DFT results

PBE predicts that CaHfGeO5 (No. 15) has a volume of 13.7 Å³/atom.
r2SCAN+rVV10 predicts that brannerite (UTi2O6) (remark: the magnetic order is undecided) has a largest atomic moment of 1.65 μB, a magnetisation of 0.21 T and a lead of parallel spins over the best other order of 0.0 meV per magnetic atom.
r2SCAN+rVV10 predicts that Mn2BeAs2 (No. 137) has a largest atomic moment of 3.84 μB, a magnetisation of 0.00 T and a lead of parallel spins over the best other order of -436 meV per magnetic atom.
PBE predicts that Mn2Pd4ZnGa (No. 65) has a volume of 14.7 Å³/atom.
r²SCAN predicts that Li2SiS3 (No. 136) has a formation energy of -1.20 eV/atom.
HSE06 predicts that CsBaSb (No. 129) has a calculated band gap of 1.68 eV.
r2SCAN+rVV10 predicts that KSbS2 (No. 9) has a formation energy of -0.84 eV/atom.
PBE predicts that K3BiSe3 (No. 160) has a calculated band gap of 1.52 eV.
r²SCAN predicts that La4Mn (No. 164) has a largest atomic moment of 4.25 μB, a magnetisation of 0.21 T, a size of the spin polarisation at Fermi level of 28 % and a lead of parallel spins over the best other order of 135 meV per magnetic atom.
r²SCAN gives HfIr3B2 (No. 191) a shear modulus of 141 GPa and a Young's modulus of 365 GPa.
r2SCAN+D4 gives P2Br2Cl5 (No. 146) a formation energy of -0.68 eV/atom.
r2SCAN+rVV10 predicts that CrRhO3 (No. 161) has a net magnetic moment of 0.60 μB/atom.
PBEsol against the same mixture gives CsAc2CuSe4 (Cmcm) (compare: mixture) an energy in PBEsol above the mixture of its competing phases of 15 meV per atom.
r²SCAN gives half-Heusler TiIrSn (no spin) a shear modulus of 30 GPa and a Young's modulus of 85 GPa.
PBE gives Hf2GeH4 (No. 140) a formation energy of -0.26 eV/atom.
r²SCAN gives Sr2Ca5N10 (No. 12) a formation energy of -0.69 eV/atom.
r2SCAN+rVV10 gives RbKBe2V2O8 (No. 164) a formation energy of -2.67 eV/atom.
r²SCAN predicts that Mn3FeO7(OH) (No. 8) has a density of 5.05 g/cm³ and a cohesive energy of 4.82 eV/atom.
PBE predicts that LaGdFeC2 (Pnma) has a largest atomic moment of 6.86 μB, a magnetisation of 1.07 T, a size of the spin polarisation at Fermi level of 29 % and a lead of parallel spins over the best other order of 2 meV per magnetic atom.
PBE gives ErHf2B6 (No. 191) (remark: 4f levels left out) a calculated band gap of 0.00 eV.
r2SCAN+rVV10 gives AgHgAsS3 (No. 9) a density of 6.05 g/cm³, an energy above competing phases of 2 meV/atom and a cohesive energy of 2.90 eV/atom. In the lab, it shows a density of 6.11 g/cm³ (laffittite).
r2SCAN+U gives Ba2CoGeO6 (No. 4) a net magnetic moment of 0.00 μB/atom.
HSE06 predicts that CsCl-type CsI (No. 221) has a calculated least direct gap of 4.81 eV, a density of 4.30 g/cm³ and an energy above competing phases of 27 meV/atom. Experimentally, it has a band gap of 6.3 eV (B2 (CsCl-type)) and a density of 4.525 g/cm³ (CsCl structure).
r²SCAN predicts that KAuSb (Pmmn) has a volume of 32.3 Å³/atom.
HSE06 predicts that Ca2TiF6 (No. 164) has a calculated least direct gap of 3.38 eV.
r²SCAN predicts that half-Heusler TiPtSn has a bulk modulus of 151 GPa.
vdW-DF3-opt2 gives TaOCl2 (No. 12) a net magnetic moment of 0.00 μB/atom.
r²SCAN gives K3Mn4O8 (No. 12) a formation energy of -2.00 eV/atom.
r²SCAN gives K3Fe4S6 (No. 42) a density of 3.00 g/cm³, an energy above competing phases of 40 meV/atom and a cohesive energy of 3.93 eV/atom.
HSE06 predicts that double perovskite Sr2YRuO6 has a calculated least direct gap of 2.56 eV and a density of 5.65 g/cm³.
LAK predicts that RuOsTe4 (P2/m) has a calculated excess of the least direct gap over the band gap in LAK of 0.48 eV.
r²SCAN gives NbMnBe (No. 62) a formation energy of -0.14 eV/atom.